DFT results

| compound | space group | method | r2SCAN band gap with spin-orbit coupling [eV] |
|---|---|---|---|
| NaBeGaCl$_4$ | P2$_1$/m | r2SCAN + spin-orbit coupling | 4.52 |
| BaSrMgP2 | Cmc21 | r2SCAN + spin-orbit coupling | 1.32 |
| PbZnVO4(OH) | Pnma | r2SCAN + spin-orbit coupling | 3.06 |
| C$_{10}$H$_{23}$N$_2$O$_2$PS$_2$ | P$\bar{1}$ | r2SCAN + spin-orbit coupling | 3.94 |